First-principles data

Crystal & System & Functional & Remark & Result \\
\hline
interstitial hydrogen in amorphous gallium zinc oxide (Ga:Zn = 1:2) & 156-atom model no. 2 & HISS + transition-state theory with r²SCAN prefactors & a learned potential made the glass; the activation energy is too high, to judge by measurements & activation energy of the defect's diffusivity (charge +1, 100 to 400 °C) 1.58 eV; log10 of the diffusivity's Arrhenius prefactor in cm²/s (charge +1, 100 to 400 °C) -1.9 \\
an O vacancy in amorphous In-Ga oxide (In:Ga = 3:1) & 180-atom sample no. 7 & DD-PBE0 + transition-state theory with r²SCAN prefactors & a learned potential made the glass; not checked against measurements & activation energy of the defect's diffusivity (charge +2, 100 to 400 °C) 1.51 eV; log10 of the diffusivity's Arrhenius prefactor in cm²/s (charge +2, 100 to 400 °C) -3.3 \\
V_O in amorphous In-Zn-O (In:Zn = 5:1 at. ratio) & 174-atom model no. 4 & DD-PBE0 + transition-state theory with r²SCAN prefactors & a learned potential made the glass; not checked against measurements; corrected for the glass's own relaxation & activation energy of the defect's diffusivity (charge +2, 100 to 400 °C) 1.17 eV; log10 of the diffusivity's Arrhenius prefactor in cm²/s (charge +2, 100 to 400 °C) -2.3 \\
O vacancy in low-density a-InGaZnO$_{4}$ (density 4.75 g/cm³) & 168-atom model no. 4 & r²SCAN + transition-state theory & a learned potential made the glass; not checked against measurements; corrected for the glass's own relaxation & activation energy of the defect's diffusivity (charge +2, 100 to 400 °C) 1.30 eV; log10 of the diffusivity's Arrhenius prefactor in cm²/s (charge +2, 100 to 400 °C) -1.2 \\